Computed values

We ran HISS on an In dangling bond (backed by two As and one O) with Si in place of the In near the interface of HfO2 on In-terminated InAs(001) (0.2 Å into the InAs from interface 1, the upper cation-terminated (001) face of InAs against HfO2) (remark: one site in one model; a hybrid's energy for a metal is a doubtful reference; not checked against measurements) and found that its passivation reaction energy (negative if exothermic) exchanging atoms with Si and tetragonal In (Fermi level at mid-gap of InAs) is 0.14 eV.